Computed values

Crystal	Symmetry	Case	Method	Remark	Result
ZrCuIn	P6₃/mmc	with the lattice vectors of ZrAuIn	MS0	-	DOS near EF (about ±0.2 eV) 0.325 states/eV per atom
Ba₂Pb₂As₂O	I4/mmm	with the lattice vectors of Ba₂Ca₂As₂O	LAK	-	DOS near EF (about ±0.2 eV) 0.081 states/eV per atom
Ga₂Al₂BSb₅	R3m	-	hybrid DFT (HSE06)	-	DOS near EF (about ±0.2 eV) 0.020 states/eV per atom
PbO2	I41/amd	-	DFT (PBEsol)	-	DOS near EF (about ±0.2 eV) 0.517 states/eV per atom; relative energy E_rel (reference: Pnnm structure) 63.35 meV per atom
Pt2AgAu5	I4/mmm	-3% uniaxial strain along [110]	TM	-	DOS near EF (about ±0.2 eV) 0.405 states/eV per atom; strain energy per atom 2.128 meV per atom; axial stress under uniaxial loading (tensile positive) -1.426 GPa
Ba₂Mn₂FeCoP₄	C222	P = 6 GPa	HLE17	-	DOS near EF (about ±0.2 eV) 0.654 states/eV per atom
Sr₂Si₃Al₅	P-4m2	-	WC	doubtful	DOS near EF (about ±0.2 eV) 0.419 states/eV per atom
RbF₂	I4/mmm	+1% [100] uniaxial strain	LDA (VWN)	-	DOS near EF (about ±0.2 eV) 1.359 states/eV per atom; mean Fermi velocity ⟨vF⟩ 1.284 10⁵ m/s
CSi3	P-6m2	-	DFT (r2SCAN)	-	DOS near EF (about ±0.2 eV) 0.131 states/eV per atom
Zn₄Si	Im-3m	with the lattice vectors of Au₄Si	DFT (r2SCAN)	-	DOS near EF (about ±0.2 eV) 0.310 states/eV per atom
ScGe	Cmcm	under +4.5% shear between [001] and [100]	DFT (PBEsol)	-	DOS near EF (about ±0.2 eV) 0.505 states/eV per atom; mean Fermi velocity ⟨vF⟩ 4.429 10⁵ m/s; strain energy per atom 12.93 meV per atom; shearing stress (τ) 4.987 GPa
CdNi₂Si₂	I4/mmm	-	HISS	-	DOS near EF (about ±0.2 eV) 0.354 states/eV per atom
ordered V₂BSn₀.₅Ge₀.₅	P-6m2	-	SCAN	-	DOS near EF (about ±0.2 eV) 0.682 states/eV per atom
Ti₄FeNi	P4/mmm	-	AM05	-	DOS near EF (about ±0.2 eV) 0.905 states/eV per atom
BaLa₃Pd	I4mm	-	hybrid DFT (HSE06)	-	DOS near EF (about ±0.2 eV) 1.518 states/eV per atom
Ti₃Mn	Immm	-	r2SCAN+rVV10	-	DOS near EF (about ±0.2 eV) 0.712 states/eV per atom; mean Fermi velocity ⟨vF⟩ 3.086 10⁵ m/s